Simulation summary

With BEEF-vdW, we obtain for Na2WBr6 (space group #225) (remark: without LO-TO splitting) a highest optical phonon frequency at Γ of 213 1/cm.
Calculations on C2H4Sb4 (space group Cc) (at 3 GPa) with PET-MAD-S 1.6+D3(BJ) (machine-learned potential) (remark: without LO-TO splitting) yield a highest optical phonon frequency at Γ of 3043 1/cm.
Calculations on MnCoF6 (space group #148) with PBEsol (remark: without LO-TO splitting) yield a highest optical phonon frequency at Γ of 544 1/cm.
Calculations on Be4CdTe5 (space group #119) with PBEsol (remark: without LO-TO splitting) yield a highest optical phonon frequency at Γ of 516 1/cm.
Calculations on ordered Cs0.5Rb1.5S (space group #115) with SevenNet-0 (machine-learned potential) (remark: without LO-TO splitting) yield a highest optical phonon frequency at Γ of 144 1/cm.
With rev-vdW-DF2, we obtain for Hf2TeSe6 (space group #162) (remark: without LO-TO splitting) a highest optical phonon frequency at Γ of 220 1/cm.
Calculations on Y4Au3Zn (space group #123) with PBEsol (remark: without LO-TO splitting) yield a highest optical phonon frequency at Γ of 176 1/cm.
With r2SCAN, we obtain for BaB2O4 (space group R3c) (remark: without LO-TO splitting) a highest optical phonon frequency at Γ of 1549 1/cm.